Calculated properties

Pr2Zr2O7 [Fd-3m] was studied in HSE06 (remark: without spin-orbit coupling), where its n-type Fermi surface complexity factor N_v*K* from HSE06 equals 0.9, its minimum eigenvalue of the electron effective mass tensor at the HSE06 level equals 0.78 m₀, its maximum eigenvalue of the electron effective mass tensor at the HSE06 level equals 0.78 m₀, its smallest HSE06 direct gap between the first and second conduction bands near the band edge equals 0.87 eV, its assured electron complexity factor (HSE06) equals 0.9 and its assured conduction-band density of states effective mass at the HSE06 level equals 0.74 m₀.

Within HSE06, BaSrZr2O6 [P4/mmm] is found to have an n-type Fermi surface complexity factor N_v*K* from HSE06 of 2.2, a minimum eigenvalue of the electron effective mass tensor at the HSE06 level of 0.56 m₀, a maximum eigenvalue of the electron effective mass tensor at the HSE06 level of 0.60 m₀, a smallest HSE06 direct gap between the first and second conduction bands near the band edge of 0.00 eV, an assured electron complexity factor (HSE06) of 2.2 and an assured conduction-band density of states effective mass at the HSE06 level of 0.98 m₀.

hexagonal Al1 Ba2 In1 O5 [P63/mmc, No. 194] was studied in HSE06, where its n-type Fermi surface complexity factor N_v*K* from HSE06 equals 1, its minimum eigenvalue of the electron effective mass tensor at the HSE06 level equals 0.47 m₀, its maximum eigenvalue of the electron effective mass tensor at the HSE06 level equals 0.48 m₀, its smallest HSE06 direct gap between the first and second conduction bands near the band edge equals 0.19 eV, its assured electron complexity factor (HSE06) equals 1 and its assured conduction-band density of states effective mass at the HSE06 level equals 0.46 m₀.

rhombohedral B4 Ga3 O12 Tb1 [R32, No. 155] was studied in HSE06 (remark: without spin-orbit coupling), where its n-type Fermi surface complexity factor N_v*K* from HSE06 equals 1, its minimum eigenvalue of the electron effective mass tensor at the HSE06 level equals 0.54 m₀, its maximum eigenvalue of the electron effective mass tensor at the HSE06 level equals 0.60 m₀, its smallest HSE06 direct gap between the first and second conduction bands near the band edge equals 0.78 eV, its assured electron complexity factor (HSE06) equals 1 and its assured conduction-band density of states effective mass at the HSE06 level equals 0.54 m₀.

Within HSE06, monoclinic N1 O2 Pr1 Zr1 [P21/c, No. 14] (remark: without spin-orbit coupling) is found to have an n-type Fermi surface complexity factor N_v*K* from HSE06 of 1.1, a minimum eigenvalue of the electron effective mass tensor at the HSE06 level of 0.44 m₀, a maximum eigenvalue of the electron effective mass tensor at the HSE06 level of 1.51 m₀, a smallest HSE06 direct gap between the first and second conduction bands near the band edge of 0.11 eV, an assured electron complexity factor (HSE06) of 1.1 and an assured conduction-band density of states effective mass at the HSE06 level of 0.79 m₀.

Within HSE06, orthorhombic CaTa2O6 is found to have an n-type Fermi surface complexity factor N_v*K* from HSE06 of 1.4, a minimum eigenvalue of the electron effective mass tensor at the HSE06 level of 0.89 m₀, a maximum eigenvalue of the electron effective mass tensor at the HSE06 level of 6.88 m₀, a smallest HSE06 direct gap between the first and second conduction bands near the band edge of 0.10 eV, an assured electron complexity factor (HSE06) of 1.4 and an assured conduction-band density of states effective mass at the HSE06 level of 2.02 m₀.

ZnTa2O6 [Imm2] was studied in HSE06, where its n-type Fermi surface complexity factor N_v*K* from HSE06 equals 1.5, its minimum eigenvalue of the electron effective mass tensor at the HSE06 level equals 0.64 m₀, its maximum eigenvalue of the electron effective mass tensor at the HSE06 level equals 1.22 m₀, its smallest HSE06 direct gap between the first and second conduction bands near the band edge equals 0.27 eV, its assured electron complexity factor (HSE06) equals 1 and its assured conduction-band density of states effective mass at the HSE06 level equals 0.98 m₀.

Within HSE06, orthorhombic O6 Pr2 Te1 [P212121, No. 19] (remark: without spin-orbit coupling) is found to have an n-type Fermi surface complexity factor N_v*K* from HSE06 of 0.9, a minimum eigenvalue of the electron effective mass tensor at the HSE06 level of 0.54 m₀, a maximum eigenvalue of the electron effective mass tensor at the HSE06 level of 0.62 m₀, a smallest HSE06 direct gap between the first and second conduction bands near the band edge of 0.47 eV, an assured electron complexity factor (HSE06) of 0.9 and an assured conduction-band density of states effective mass at the HSE06 level of 0.56 m₀.

Within HSE06, monoclinic Al3 Ga1 N4 [Pm, No. 6] is found to have an n-type Fermi surface complexity factor N_v*K* from HSE06 of 1, a minimum eigenvalue of the electron effective mass tensor at the HSE06 level of 0.29 m₀, a maximum eigenvalue of the electron effective mass tensor at the HSE06 level of 0.30 m₀, a smallest HSE06 direct gap between the first and second conduction bands near the band edge of 1.82 eV, an assured electron complexity factor (HSE06) of 1 and an assured conduction-band density of states effective mass at the HSE06 level of 0.29 m₀.

Within HSE06, trigonal Ag1 O6 Sb1 Te1 [P-31c, No. 163] is found to have an n-type Fermi surface complexity factor N_v*K* from HSE06 of 1, a minimum eigenvalue of the electron effective mass tensor at the HSE06 level of 0.31 m₀, a maximum eigenvalue of the electron effective mass tensor at the HSE06 level of 0.48 m₀, a smallest HSE06 direct gap between the first and second conduction bands near the band edge of 0.99 eV, an assured electron complexity factor (HSE06) of 1 and an assured conduction-band density of states effective mass at the HSE06 level of 0.36 m₀.

Within HSE06, monoclinic C1 Ga3 N3 Si1 [Pm, No. 6] is found to have an n-type Fermi surface complexity factor N_v*K* from HSE06 of 1, a minimum eigenvalue of the electron effective mass tensor at the HSE06 level of 0.25 m₀, a maximum eigenvalue of the electron effective mass tensor at the HSE06 level of 0.30 m₀, a smallest HSE06 direct gap between the first and second conduction bands near the band edge of 1.6 eV, an assured electron complexity factor (HSE06) of 1 and an assured conduction-band density of states effective mass at the HSE06 level of 0.27 m₀.

orthorhombic Ga2 In1 N3 [Cmc21, No. 36] was studied in HSE06, where its n-type Fermi surface complexity factor N_v*K* from HSE06 equals 0.9, its minimum eigenvalue of the electron effective mass tensor at the HSE06 level equals 0.17 m₀, its maximum eigenvalue of the electron effective mass tensor at the HSE06 level equals 0.18 m₀, its smallest HSE06 direct gap between the first and second conduction bands near the band edge equals 2.66 eV, its assured electron complexity factor (HSE06) equals 0.9 and its assured conduction-band density of states effective mass at the HSE06 level equals 0.17 m₀.

orthorhombic Ga1 Nd1 O3 [Pnma, No. 62] was studied in HSE06 (remark: without spin-orbit coupling), where its n-type Fermi surface complexity factor N_v*K* from HSE06 equals 1, its minimum eigenvalue of the electron effective mass tensor at the HSE06 level equals 0.39 m₀, its maximum eigenvalue of the electron effective mass tensor at the HSE06 level equals 0.52 m₀, its smallest HSE06 direct gap between the first and second conduction bands near the band edge equals 1.04 eV, its assured electron complexity factor (HSE06) equals 1 and its assured conduction-band density of states effective mass at the HSE06 level equals 0.46 m₀.

Within HSE06, double perovskite Ba2YSbO6 [Fm-3m] is found to have an n-type Fermi surface complexity factor N_v*K* from HSE06 of 0.9, a minimum eigenvalue of the electron effective mass tensor at the HSE06 level of 0.41 m₀, a maximum eigenvalue of the electron effective mass tensor at the HSE06 level of 0.41 m₀, a smallest HSE06 direct gap between the first and second conduction bands near the band edge of 0.42 eV, an assured electron complexity factor (HSE06) of 0.9 and an assured conduction-band density of states effective mass at the HSE06 level of 0.40 m₀.

Within HSE06, orthorhombic Ca2 O4 Si1 [Pbam, No. 55] is found to have an n-type Fermi surface complexity factor N_v*K* from HSE06 of 1, a minimum eigenvalue of the electron effective mass tensor at the HSE06 level of 0.39 m₀, a maximum eigenvalue of the electron effective mass tensor at the HSE06 level of 0.75 m₀, a smallest HSE06 direct gap between the first and second conduction bands near the band edge of 1.06 eV, an assured electron complexity factor (HSE06) of 1 and an assured conduction-band density of states effective mass at the HSE06 level of 0.53 m₀.

Within HSE06, orthorhombic Ca3 Cr1 N4 [Pmn21, No. 31] is found to have an n-type Fermi surface complexity factor N_v*K* from HSE06 of 2.6, a minimum eigenvalue of the electron effective mass tensor at the HSE06 level of 1.73 m₀, a maximum eigenvalue of the electron effective mass tensor at the HSE06 level of 8.74 m₀, a smallest HSE06 direct gap between the first and second conduction bands near the band edge of 0.02 eV, an assured electron complexity factor (HSE06) of 2.6 and an assured conduction-band density of states effective mass at the HSE06 level of 4.04 m₀.

BaMg2O3 [Immm] was studied in HSE06, where its n-type Fermi surface complexity factor N_v*K* from HSE06 equals 1.1, its minimum eigenvalue of the electron effective mass tensor at the HSE06 level equals 0.36 m₀, its maximum eigenvalue of the electron effective mass tensor at the HSE06 level equals 0.93 m₀, its smallest HSE06 direct gap between the first and second conduction bands near the band edge equals 2.21 eV, its assured electron complexity factor (HSE06) equals 1.1 and its assured conduction-band density of states effective mass at the HSE06 level equals 0.58 m₀.

rhombohedral O3 Sb1 Tl1 [R-3, No. 148] was studied in HSE06, where its n-type Fermi surface complexity factor N_v*K* from HSE06 equals 1.3, its minimum eigenvalue of the electron effective mass tensor at the HSE06 level equals 0.68 m₀, its maximum eigenvalue of the electron effective mass tensor at the HSE06 level equals 2.62 m₀, its smallest HSE06 direct gap between the first and second conduction bands near the band edge equals 1.41 eV, its assured electron complexity factor (HSE06) equals 1.2 and its assured conduction-band density of states effective mass at the HSE06 level equals 0.91 m₀.

Mg3HgO4 [Pm-3m] was studied in HSE06, where its n-type Fermi surface complexity factor N_v*K* from HSE06 equals 1, its minimum eigenvalue of the electron effective mass tensor at the HSE06 level equals 0.22 m₀, its maximum eigenvalue of the electron effective mass tensor at the HSE06 level equals 0.22 m₀, its assured electron complexity factor (HSE06) equals 1, its assured conduction-band density of states effective mass at the HSE06 level equals 0.22 m₀ and its minimum direct CB1–CB2 splitting near the CBM (HSE06, up to 5 eV) equals 4.21 eV.

Within HSE06, monoclinic Ga3 N4 Sc1 [Cm, No. 8] is found to have an n-type Fermi surface complexity factor N_v*K* from HSE06 of 1, a minimum eigenvalue of the electron effective mass tensor at the HSE06 level of 0.22 m₀, a maximum eigenvalue of the electron effective mass tensor at the HSE06 level of 0.27 m₀, a smallest HSE06 direct gap between the first and second conduction bands near the band edge of 1.74 eV, an assured electron complexity factor (HSE06) of 1 and an assured conduction-band density of states effective mass at the HSE06 level of 0.23 m₀.

trirutile ZnSb2O6 was studied in HSE06, where its n-type Fermi surface complexity factor N_v*K* from HSE06 equals 1, its minimum eigenvalue of the electron effective mass tensor at the HSE06 level equals 0.24 m₀, its maximum eigenvalue of the electron effective mass tensor at the HSE06 level equals 0.29 m₀, its smallest HSE06 direct gap between the first and second conduction bands near the band edge equals 2.48 eV, its assured electron complexity factor (HSE06) equals 1 and its assured conduction-band density of states effective mass at the HSE06 level equals 0.26 m₀.

Within HSE06, monoclinic Al2 Ge1 Mg1 N4 [Pc, No. 7] is found to have an n-type Fermi surface complexity factor N_v*K* from HSE06 of 1, a minimum eigenvalue of the electron effective mass tensor at the HSE06 level of 0.27 m₀, a maximum eigenvalue of the electron effective mass tensor at the HSE06 level of 0.32 m₀, a smallest HSE06 direct gap between the first and second conduction bands near the band edge of 1.72 eV, an assured electron complexity factor (HSE06) of 1 and an assured conduction-band density of states effective mass at the HSE06 level of 0.30 m₀.

β-Y2Si2O7 [C2/m, No. 12] was studied in HSE06, where its n-type Fermi surface complexity factor N_v*K* from HSE06 equals 1, its minimum eigenvalue of the electron effective mass tensor at the HSE06 level equals 0.51 m₀, its maximum eigenvalue of the electron effective mass tensor at the HSE06 level equals 0.59 m₀, its smallest HSE06 direct gap between the first and second conduction bands near the band edge equals 0.97 eV, its assured electron complexity factor (HSE06) equals 1 and its assured conduction-band density of states effective mass at the HSE06 level equals 0.54 m₀.

Within HSE06, wurtzite-derived Mg2SbN3 is found to have an n-type Fermi surface complexity factor N_v*K* from HSE06 of 1, a minimum eigenvalue of the electron effective mass tensor at the HSE06 level of 0.22 m₀, a maximum eigenvalue of the electron effective mass tensor at the HSE06 level of 0.28 m₀, a smallest HSE06 direct gap between the first and second conduction bands near the band edge of 2.49 eV, an assured electron complexity factor (HSE06) of 1 and an assured conduction-band density of states effective mass at the HSE06 level of 0.25 m₀.